[r2SCAN+rVV10] Tl₄HSCl₃ in No. 160: density = 6.75 g/cm³, energy above competing phases = 29 meV/atom, cohesive energy = 2.97 eV/atom
[r2SCAN+rVV10] SrAs in No. 194: density = 4.42 g/cm³, energy above competing phases = 18 meV/atom, cohesive energy = 3.78 eV/atom
[r2SCAN+rVV10] BaCd2Pb2 in I4/mmm: density = 8.39 g/cm³, cohesive energy = 2.64 eV/atom, states at Fermi level = 0.419 per eV per atom
[r2SCAN] BaMg₂P₂O₈ in No. 14: density = 3.21 g/cm³, energy above competing phases = 22 meV/atom, cohesive energy = 5.63 eV/atom
[r2SCAN+rVV10] BaSnS2 in R-3m: density = 4.65 g/cm³, energy above competing phases = 152 meV/atom, cohesive energy = 4.34 eV/atom; vs experiment: BaSnS2 (monoclinic, P21/c): density 4.6298 g/cm³ (from X-ray cell)
[r2SCAN] ZnLi₂Ge₃ in No. 156: density = 4.84 g/cm³, energy above competing phases = 38 meV/atom, cohesive energy = 2.93 eV/atom, states at Fermi level = 0.16 per eV per atom
[r2SCAN] LiLuTl2 in P4/mmm: density = 10.74 g/cm³, energy above competing phases = 34 meV/atom, cohesive energy = 2.82 eV/atom, states at Fermi level = 0.33 per eV per atom
[r2SCAN+D4] YSeF in Pnma: density = 4.84 g/cm³, energy above competing phases = -3 meV/atom